Computed values

compound; symmetry; functional; bulk modulus B [GPa]
Sc₃Zr; P2₁/m, No. 11; r2SCAN meta-GGA; 64
C₇H₁₃EuN₂O₁₂; P-1, No. 2; r²SCAN+rVV10; 33